Computed values

compound	symmetry	functional	volume per atom [Å^3/atom]
Hf2RuTiO8	Cmmm	DFT (PBEsol)	11.4